Simulation summary

At the PBE0 level, tetragonal GaAl4N2P3 (I-4m2, tetragonal) (uniaxial strain ε = +1% along [001]) shows a calculated energy gap of 1.2 eV.
At the r2SCAN+rVV10 level, cubic MgTiFe4 (F-43m, cubic) (uniaxial strain ε = -0.5% along [111]) (remark: doubtful) shows a calculated energy gap of 0.0 eV.
According to r2SCAN, SnPb4Se5 (R-3m) (-2.4% uniaxial strain along [1-100]) has a calculated energy gap of 0.2 eV.
According to HSE06, SrPtGa6 (P4/mmm) has a calculated energy gap of 0.0 eV.
According to HSE06@PBE, MgZnO2 (Cm) (+1.6% biaxial strain in the (001) plane) has a calculated energy gap of 3.6 eV. In experiments on Mg0.5Zn0.5O (alloy), the band gap is 4.5 eV (film).
At the HSE06 level, HfZr2Ag (P4/mmm) (+2% biaxial strain in the (110) plane) shows a calculated energy gap of 0.0 eV.
According to GFN1-xTB (tight binding), 21R-SiC has a calculated energy gap of 2.2 eV. As measured, it has a band gap of 2.86 eV (21R, exciton energy gap, at 4.2 or 6 K).
At the PBEsol+DMFT level, CrWB8 (Pmn21) (at 8 GPa) shows a calculated energy gap of 0.0 eV.